| Compound | Case | Functional | net number of unpaired spins at a separation of 2.4 Å | net number of unpaired spins at a separation of 2.6 Å | net number of unpaired spins at a separation of 2.8 Å | net number of unpaired spins at a separation of 3 Å | net number of unpaired spins at a separation of 3.25 Å | net number of unpaired spins at a separation of 3.5 Å |
|---|---|---|---|---|---|---|---|---|
| an isolated pair of neutral Kr and Ta atoms | lowest electronic state found, spin-unrestricted | scalar-relativistic r2SCAN | 5 | 3 | 3 | 3 | 3 | 3 |